Computed values

| Compound | Space group | Functional | Remark | Energy of mixing ΔE_mix (reference states: SbPS and BiPS, both in space group P1) [meV/atom] |
|---|---|---|---|---|
| BiSbP2S2 | P1, triclinic | rVV10 | doubtful: the cell and its end members may not have kept one structure | 3.695 |
| Bi3SbP4S4 | P1 | HSE06+D3 | doubtful: the reference from which the result counts may be unsound | -15.61 |